Simulation summary

According to r²SCAN, Ca16O24Pd3Sn in P2/m has a magnetic moment of 0.00 μ_B/atom.

At the r²SCAN level, BiGa(BO3)2 in R-3 shows a modulus of rigidity of 71.7 GPa and an elastic modulus (E) of 188 GPa.

According to r2SCAN+rVV10, RbSe6Sn2Tl in P1 has an E_form of -0.58 eV atom⁻¹.

At the r²SCAN level, LaPd2Ge2 in I4/mmm shows a ρ_calc of 8.48 g/cc, an E_hull (compound itself excluded from the hull) of -26 meV atom⁻¹, a cohesive energy (E_coh) of 4.86 eV atom⁻¹ and an electronic density of states at the Fermi level N(EF) of 0.52 per eV per atom.

At the r2SCAN+rVV10 level, La2Ac3Te3 in P63/mcm shows a magnetic moment of 0.00 μ_B/atom.

At the GGA-PBE level, Cr3H2Os in P-6m2 shows a magnetic moment of 0.00 μ_B/atom.

At the r²SCAN level, BaLiNa3 in I4mm shows a magnetic moment of 0.00 μ_B/atom.

At the HSE level, witherite (BaCO3) in Pnma shows a computed bandgap of 6.27 eV.

According to r²SCAN, Fe2Ge2Y in I4/mmm has a site magnetic moment (max.) of 2.77 μB, a saturation magnetization of 0.74 T, a Fermi-level spin polarization magnitude of 4 % and an energy by which FM order is favored over the best competing order of 33 meV per magnetic atom.

According to GGA-PBEsol, CoIn7Ni14 in C2/m has a site magnetic moment (max.) of 1.39 μB, a saturation magnetization of 0.00 T, a Fermi-level spin polarization magnitude of 0.0 % and an energy by which FM order is favored over the best competing order of -4 meV per magnetic atom.

At the r2SCAN+rVV10 level, Bi2S3Sn2Te2 in P-3m1 (orbitals: Bi S Sn Te) shows a computed Eg (freestanding monolayer) of 0.55 eV.

At the r2SCAN+U level, F29Ni5Ra5 in P1 shows a V/N of 14.4 Å³/atom.

At the r2SCAN+rVV10 level, BiAuBr6 in P-1 shows an E_form of -0.44 eV atom⁻¹.

At the HSE level, KReO4 in I41/a shows an E_form of -1.87 eV atom⁻¹. In experiments on it, the formation enthalpy is -1098 kJ/mol (tetragonal).

According to HSE, AgBr6IrRb2 in P-3m1 has a computed Eg (direct) of 2.81 eV.

At the r²SCAN level, WFe4NiAl4 in Pmmn shows a ρ_calc of 8.02 g/cc, an E_hull (compound itself excluded from the hull) of 59 meV atom⁻¹, a cohesive energy (E_coh) of 4.82 eV atom⁻¹ and an electronic density of states at the Fermi level N(EF) of 0.23 per eV per atom.